First-principles data

When spinel MgRh2O4 is calculated with r2SCAN, the net magnetic moment μ is 0.00 Bohr magnetons per atom.

We ran r2SCAN on Br1 F1 Rb1 (space group #139) and found that its net magnetic moment μ is 0.00 Bohr magnetons per atom.

When O6 Pb1 V2 (space group #147) is calculated with r2SCAN+rVV10, the net magnetic moment μ is 0.00 Bohr magnetons per atom.

We ran r2SCAN+rVV10 on H2 K2 S3 Sn1 (space group #1) and found that its net magnetic moment μ is 0.00 Bohr magnetons per atom.